formula	symmetry	system	method	result	measured
cubic WO3	-	shear strain of +4.5% between the [001] and [110] directions	LDA	min. optical phonon freq. at Γ (imag. as negative) -255.0 1/cm	-
tetragonal Ca2InSn	P4/mmm	-	r²SCAN	volume per atom 28 A^3/atom	-
tetragonal ZrNi2Cu	I4/mmm	-	MACE-MPA-0 (machine-learned potential)	formation enthalpy -0.3 eV atom⁻¹	-
orthorhombic Sn2Si5C	Cmm2	-	GGA-PBEsol	formation enthalpy 0.3 eV atom⁻¹	-
In2IClBr4	P1	-	HSE06+D3(BJ)	formation enthalpy -1.2 eV atom⁻¹	-
rhombohedral Ca2HgZnTe4	R3m	-	LDA	volume per atom 35 A^3/atom	-
monoclinic Pt2Ge2TeS	P2_1	at 10 GPa	vdW-DF3-opt2	volume per atom 18 A^3/atom	-
trigonal Mn6N	P-31m	-	r²SCAN	lattice constant a 4.417 Å; unit cell dimension c 4.062 Å; density ρ 8.316 g/cm³; average nearest-neighbor distance ⟨d_NN⟩ 1.855 Å	-
orthorhombic Ti3V	Cmcm	-	BEEF-vdW	volume per atom 16 A^3/atom	-
Mg2HgZn3Te6	P3m1	-	MS0	hole effective mass m_h* harmonically averaged over directions 0.230 mₑ	-
Ta7Mo	Cmmm	-2.4% biaxial strain in the (010) plane	PET-OMat-S (machine-learned potential)	min. optical phonon freq. at Γ (imag. as negative) 89.98 1/cm	-
trigonal GaAl2BP4	P3m1	under biaxial strain of +1% in the (0001) plane	GGA-PBEsol	out-of-plane strain normal to (0001) -0.393 %	-
monoclinic TaNbPt2	C2/m	-	HSE	min. optical phonon freq. at Γ (imag. as negative) 65.59 1/cm	-
B4 MgSe	-	under biaxial strain of -0.75% in the (11-20) plane	HSE06+BSE	n at 589 nm including e–h interaction 2.435	unstrained MgSe (halite type, Fm-3m): refractive index = 2.48 (at 589 nm)
orthorhombic TiMo	Imma	-	r²SCAN	formation enthalpy -0.1 eV atom⁻¹	-
hexagonal TaP2	P6/mmm	-	HSEsol	volume per atom 14 A^3/atom	-